Simulation summary

## Hf2AsP (P63/mmc)
GGA-PBEsol results
near-Fermi-level density of states (DOS, window half-width ≈ 0.2 eV): 0.227 states/eV per atom
arithmetic mean of the Voigt and Reuss shear moduli: 85.72 GPa
Young's modulus (Voigt–Reuss–Hill average): 215.3 GPa
elastic constant C11: 218.5 GPa
elastic constant C12: 99.83 GPa
elastic constant C13: 109.2 GPa

## In4SbSe3 (I4/mmm, tetragonal), (100) facet, 14.7 Å thick film
LDA results
near-Fermi-level density of states (DOS, window half-width ≈ 0.2 eV): 0.369 states/eV per atom

## LaPdSn (P-62m), (10-10) surface, 13.1 Å film
r²SCAN results
near-Fermi-level density of states (DOS, window half-width ≈ 0.2 eV): 0.491 states/eV per atom

## Mg5Pd4Ni (P4/mmm, tetragonal)
BEEF-vdW results
remark: doubtful
near-Fermi-level density of states (DOS, window half-width ≈ 0.2 eV): 0.343 states/eV per atom